Simulation summary

Crystal & Symmetry & System & Method & Remark & Result \\
\hline
Ir2SiSr2 & C2/c & (100) face, t_film = 9.6 Å & v2-sregTM & - & work function Φ 2.85 eV \\
Sb4Te3 & C2/m & point defect Pb_{Sb} (site 4 of 4), site fraction 1/24 & rVV10 & - & calculated ε(lowest unoccupied) − ε(highest occupied) 0.000 eV \\
RhCo & P-3m1 & - & SOGGA & doubtful: it includes the strain energy of another functional's geometry & E_form 0.09 eV per atom \\
S4Sc5Si & I4/m & - & HSE06 hybrid DFT & - & density of states N(E) averaged over approximately EF ± 0.4 eV 0.339 states/eV per atom \\
NbNi2Sn2Y & R3m & point defect v_{Nb}^0, supercell of 24 atoms & r2SCAN meta-GGA & - & mean outward relaxation of the nearest neighbours around the defect -0.382 Å; max. displacement of host atoms 1.657 Å \\
purple plague (AuAl2) & Fm-3m & Sc substituting for Au, 1 in 16 & HSE06 hybrid DFT & doubtful & density of states N(E) averaged over approximately EF ± 0.4 eV 0.259 states/eV per atom \\
AuCo3Cu3Sc2 & Cm & - & BEEF-vdW & doubtful: it includes the strain energy of another functional's geometry & E_mix (ref. Sc2Co3Cu4 and Sc2Co3Au4, both Fmmm) -14.65 meV atom⁻¹ \\
Ge2O7Sb2 & C2/m & - & SevenNet-l3i5 (machine-learned potential) & - & highest Gamma-point phonon wavenumber of the calculated cell 854.7 cm-1 \\
AlFe2Ga & Pm-3m & point defect Ge_{Ga} (site 1 of 2), site fraction 1/8 & DFT (PBEsol) & - & substitution energy E_sub -0.19 eV \\
Ag2BaPd & R-3m & (10-10) face, t_film = 8.0 Å & DFT (PBEsol) & doubtful: the cells may differ in a second way, such as a distortion that only some of them made, so their differences needn't come from the stated change & work function Φ 3.67 eV \\
BrLi & - & film with its surfaces parallel to the (11-20) planes, roughly 8 Å in thickness, outermost Br sites occupied by F & DFT (PBEsol) & - & EA 1.48 eV \\
BiNiSe & P213 & (001) face, t_film = 12.3 Å & optB86b-vdW & doubtful: it includes the strain energy of another functional's geometry & γ_surf 0.71 J/m² \\
cristobalite-like GeSe2 & I-42d & point defect Rh_{Ge}, site fraction 1/10 & DFT (PBEsol) & doubtful: the moment doesn't fit the electron count, so bands are partly filled on this k-mesh & total spin magnetic moment of the cell 0.710 μB; maximum spin magnetic moment on a single atom 0.268 μB \\
Ga6AlPAs6 & R3m & neutral Cu interstitial, 42-atom cell & HSE06 hybrid DFT & - & calculated max. energy gap near EF 1.156 eV; calculated ε(lowest unoccupied) − ε(highest occupied) 0.000 eV \\
Ba4Sr2Ca3 & C2/m & (010) surface, 9.3 Å film & HISS & doubtful: it includes the strain energy of another functional's geometry & γ_surf 0.34 J/m² \\
FeIr2Ti3 & P4/mmm & (101) face, t_film = 14.0 Å & TASK & - & work function Φ 3.08 eV \\